DFT results

InGaZnO₄ (No. 10), complex of a Si dopant on a Ga site and a N dopant on an O site, Ga and Zn ordered in rows, charge +2, C1 symmetry, local vibrational mode: the 3rd highest of 3; DFT-r2SCAN; modal KE fraction (O neighbour, 1.66 Å from defect Si) 0.41; modal KE fraction (O neighbour, 1.65 Å from defect Si) 0.22; kinetic energy distribution (KED) fraction for the N atom in the defect 0.17; modal KE fraction (O neighbour, 1.59 Å from defect N) 0.09; kinetic energy distribution (KED) fraction for the Si atom in the defect 0.05; modal KE fraction (O neighbour, 1.77 Å from defect Si) 0.03